DFT results

According to r²SCANh, K2CdGeTeSeS2 in Cm has a calculated direct band gap of 2.65 eV and a crystallographic density Dx of 3.94 g/cm^3.
According to HSE06, KYTe2 in R-3m has a calculated direct band gap of 3.03 eV and a calculated Eg (with SOC) of 1.66 eV.